Calculated properties

Ta(110) with 3.3 Cl per nm² on its terrace, etch step *TaCl2 + *Cl → TaCl3(g) (the Ta is an adatom, and takes Cl from the terrace), 1.23 nm² cell | rev-vdW-DF2//r2SCAN+rVV10 (remark: not checked against measurements) | reaction energy with the product kept adsorbed in its lowest-energy geometry found: 0.30 eV
otherwise clean Ge(001)-2×1, reaction SiHCl2* → SiCl2* + H* (decomposition of an adsorbed fragment; the group's H moves to a surface Ge atom that is two bonds from its site, and its Si atom bonds to a surface Ge atom that is two bonds from its site) at the two atoms of one dimer (Ge-SiHCl2 and Ge-H), 2.56 nm² cell | RPBE//r2SCAN+rVV10 (remark: not checked against measurements; a state with two lone dangling bonds may have a lower, spin-polarized form) | reaction energy (ΔE$_{rxn}$): 0.47 eV
LaAlO$_{3}$ (amorphous), reaction Al-O + H2 → Al-H + H-O of one molecule with one Al-O bond, at a 1.76 Å scissile bond chosen as representative, where the attacked aluminum has 4 O ligands and the leaving oxygen binds 2 Al and 1 La at 113° and 125° to the bond | PBE0-D3(BJ) on r2SCAN+rVV10 geometries (remark: the same calculation in r2SCAN+rVV10 missed its lab check on reaction energies; a learned potential made the glass; other bonds change too; the search is unsure in glasses with a metal; the attacked bond doesn't fully break) | overall reaction energy from the free gas molecule and guest-free glass to the product (negative if downhill): 1.41 eV
surface dissociation step H$_{2}$(ad) → 2 H(ad) on rhodium(100) | RPBE//rev-vdW-DF2 (remark: not checked against measurements) | ΔE$_{r}$ (each adsorbed species calculated separately): -0.80 eV
reaction HfCp2Cl2* → Hf(cyclo[CCHCHCHCH])CpCl2* + H* on Hf/N-terminated HfN(100) | rev-vdW-DF2 (remark: this method puts whole depositions too far uphill) | ΔE$_{r}$ (each adsorbed species calculated separately): -1.71 eV
elementary step CH$_{3}$C* → CH$_{3}$* + C* on an Mo/Si-terminated tetragonal MoSi$_{2}$(110) slab | rev-vdW-DF2 (remark: not checked against measurements) | ΔE$_{r}$ (each adsorbed species calculated separately): 0.87 eV
reaction Al(C2H5)(acac)* → Al(acac)* + C2H5* on Al-terminated NiAl(100), acac: acetylacetonate | r2SCAN+rVV10//rev-vdW-DF2 (remark: this method puts whole depositions too far uphill) | ΔE$_{r}$ (each adsorbed species calculated separately): 0.59 eV
SnF4(001), ligand transfer F* + BCl3 → Cl* + BFCl2, which hands Cl to a top Sn atom (originally bonded to 6 F; already with 2 Cl in place of as many F), 1.65 nm² cell | HSE06-D3(BJ)//r2SCAN+rVV10 (remark: not checked against measurements; a state may be metastable) | ΔE$_{rxn}$ (separated reactants → separated products, lowest-energy surface configuration found): -0.46 eV